Calculated properties

According to ωB97M-V//r2SCAN+rVV10, the ligand transfer F* + SiCl2(CH3)2 → Cl* + SiFCl(CH3)2, which hands Cl to a top Hf atom (originally bonded to 6 F) on HfF₄ surface with (1̄11) orientation (surface area of 1.78 nm² per cell) (remark: not checked against measurements) has an energy of the most strongly bound state found (relative to the separated reactants) of -1.02 eV and a reaction energy (from the most strongly bound state found to the separated products) of 0.76 eV.
At the r2SCAN+rVV10 level, the ligand transfer F* + HBr → Br* + HF, which hands Br to a top Al atom (originally bonded to 5 F) on α-AlF3(01-12) at its fivefold site (1.92 nm² cell) (remark: not checked against measurements) shows an energy of the most strongly bound state found (relative to the separated reactants) of -1.28 eV.
At the rev-vdW-DF2//r2SCAN+rVV10 level, the ligand transfer F* + SiHCl(CH3)2 → Cl* + SiHF(CH3)2, which hands Cl to a top Zn atom (originally bonded to 4 F and 1 O) on fluorinated (101̄0) facet of wurtzite-phase ZnO carrying 11.9 F per square nanometre (surface area of 1.34 nm² per cell) (remark: not checked against measurements; the surface is metastable, as it has a lower form) shows an energy of the most strongly bound state found (relative to the separated reactants) of -1.39 eV and a reaction energy (from the most strongly bound state found to the separated products) of 0.51 eV.
According to RPBE//r2SCAN+rVV10, the ligand transfer F* + TiCl4 → Cl* + TiFCl3, which hands Cl to a top Sc atom (originally bonded to 6 F) on hexacoordinate site on the (100) face of ScF₃ (surface area of 1.62 nm² per cell) (remark: not checked against measurements) has an energy of the most strongly bound state found (relative to the separated reactants) of 0.02 eV and a reaction energy (from the most strongly bound state found to the separated products) of 0.06 eV.
According to ωB97M-V//r2SCAN+rVV10, the ligand transfer F* + Zn(CH3)2 → CH3* + ZnF(CH3), which hands CH3 to a top Al atom (originally bonded to 2 O and 2 F) on a-Al₂O₃ with an areal fluorine density of 7.2×10¹⁴ cm⁻² (surface area of 1.11 nm² per cell) (remark: not checked against measurements; one patch of a glass that a learned potential made; the surface is metastable, as it has a lower form) has an energy of the most strongly bound state found (relative to the separated reactants) of -1.17 eV and a reaction energy (from the most strongly bound state found to the separated products) of 1.88 eV.
At the r2SCAN+rVV10 level, the ligand transfer F* + SiFCl3 → Cl* + SiF2Cl2, which hands Cl to a top La atom (originally bonded to 9 F) on LaF3(0001) (1.33 nm² cell) (remark: not checked against measurements) shows an energy of the most strongly bound state found (relative to the separated reactants) of -1.44 eV.
According to r2SCAN+rVV10, the ligand transfer F* + AlH(CH3)2 → H* + AlF(CH3)2, which hands H to a top Ga atom (originally bonded to 3 F and 2 O) on β-Ga₂O₃(010) slab with a fluorinated surface holding 11.6 F per nm² (surface area of 1.37 nm² per cell) (remark: not checked against measurements; the surface is metastable, as it has a lower form) has an energy of the most strongly bound state found (relative to the separated reactants) of -3.23 eV and a reaction energy (from the most strongly bound state found to the separated products) of 2.18 eV.
According to rev-vdW-DF2//r2SCAN+rVV10, the ligand transfer F* + Hhfac → hfac* + HF, which hands hfac to the added Zn atom (originally bonded to 5 F) on ZnF2(110) with one added ZnF2 unit (1.65 nm² cell) (remark: not checked against measurements) has an energy of the most strongly bound state found (relative to the separated reactants) of -1.70 eV and a reaction energy (from the most strongly bound state found to the separated products) of 0.97 eV.